Task: estimate the r²SCAN+U result for Mn2CrSbO6 in P-1.
Answer: ΔHf -2.02 eV per atom

Task: estimate the DFT-r2SCAN result for rhombohedral CoMnO6SbSc in R3.
Answer: maximum local magnetic moment 4.05 Bohr magnetons, μ_0M_s 0.21 T and energy advantage of parallel spin alignment over the best alternative arrangement -41 meV per magnetic atom

Task: estimate the DFT-HSE06 result for rhombohedral BaS2Yb in R-3m.
Answer: calculated band gap Eg 0.73 eV

Q: What does DFT-HSE06 give for orthorhombic ScSe3TlZn in Cmcm?
A: The lowest antisite pair formation energy is 1.42 eV.

Q: What does G0W0@r²SCAN (with r²SCAN's spin-orbit coupling added) give for triclinic O8TeZr3 in P1?
A: The smallest direct bandgap in single-shot GW (G₀W₀) with spin–orbit effects is 4.65 eV and the calculated Eg,dir − Eg (G0W0+SOC) is 0.31 eV.

Q: What does DFT-r2SCAN give for tetragonal CrSiTb in P4/nmm?
A: The mass per unit volume is 6.67 g/cm^3, the energy relative to competing phases is 18 meV per atom and the electronic density of states at the Fermi level N(EF) is 0.28 per eV per atom.

Q: What does DFT-r2SCAN give for SrCN2 in P63/mmc?
A: The mass per unit volume is 3.08 g/cm^3, the energy relative to competing phases is -412 meV per atom and the cohesive energy (E_coh) is 5.72 eV per atom.

Q: What does an optimally tuned hybrid with spin-orbit coupling give for CuIn3Se5 in P1?
A: The calculated band gap Eg is 1.36 eV.
Experimentally, CuIn3Se5 (phase not stated) has a band gap of 1.23 eV.

Q: What does DFT-r2SCAN give for orthorhombic Li4Mg5O12Ta2 in F222?
A: The mass per unit volume is 5.30 g/cm^3, the energy relative to competing phases is 67 meV per atom and the cohesive energy (E_coh) is 5.63 eV per atom.

Task: estimate the DFT-r2SCAN result for orthorhombic CoHf3Pt2Sn3 in Imm2.
Answer: cell volume per atom 20.5 Å3/atom

Q: What does DFT-PBEsol give for a (10-14)-oriented hexagonal LaPdSe surface in P63/mmc?
A: The surface formation energy is 0.72 J m⁻².

Q: What does DFT-r2SCAN give for a (3 1 4)-oriented tetragonal AlCo4Mn3 surface in I4/mmm?
A: The surface formation energy is 2.56 J m⁻².

Q: What does vdW-DF-cx give for tetragonal SbSiTa in P4/nmm (remark: with spin-orbit coupling)?
A: The energy relative to competing phases is 46 meV per atom.

Q: What does DFT-r2SCAN give for a (3 3 1)-oriented cubic Ga16Ir15 surface in Fm-3m?
A: The surface formation energy is 1.48 J m⁻².

Q: What does DFT-r2SCAN give for V2O5 in Pnma?
A: The self-trapping energy of the electron polaron is 0.30 eV and the self-trapped electron level depth is 0.78 eV.

Q: What does DFT-r2SCAN give for tetragonal Ca2MgPd13Si2 in P4mm?
A: The mass per unit volume is 8.87 g/cm^3, the energy relative to competing phases is 40 meV per atom, the cohesive energy (E_coh) is 4.40 eV per atom and the electronic density of states at the Fermi level N(EF) is 0.42 per eV per atom.